DFT results

gas-phase reaction Al(CH3)3 + Si(OOH)(OSiH3)3 → Al(OOSi(OSiH3)3)(CH3)2 + CH4, second reactant: a molecular model of a hydroperoxide; surface modeled: silica | PW6B95-D3(BJ)//ωB97X-D3(BJ) (remark: not checked against measurements; another of the model's groups binds in the highest saddle, which may lie too low) | enthalpy of activation at 298 K (singlet pathway, from separated reactants): -48.3 kJ mol⁻¹
t-phase (P42/nmc) HfO2 with Y dopants on 6.25% of cation sites and both compensating (1.56%) and uncompensated (1.56%) vacancies on the O sublattice, stress-free, one quasi-random Hf30Y2O62 cell | r2SCAN (remark: the same calculation in r2SCAN+rVV10 missed its lab check; the tetragonal cell is distorted, and is tetragonal only on average) | average clamped static dielectric constant: 30.6 | lowest principal low-frequency permittivity at constant strain, electronic plus ionic: 20.8 | intermediate principal low-frequency dielectric constant at constant strain, ionic plus electronic: 31.4 | ε_max^S (static, largest principal value): 39.6